Simulation summary

crystal, symmetry, method, result
orthorhombic Rh3ScY2, Cmmm, DFT (r2SCAN), N_4d(E_F) of Y in states/(eV·Y atom) 0.27; N_3d(E_F) of Sc in states/(eV·Sc atom) 0.29; N_4d(E_F) of Rh in states/(eV·Rh atom) 0.35
Cs4BrClF2, P2/m, hybrid DFT (HSE06), computed energy gap 5.87 eV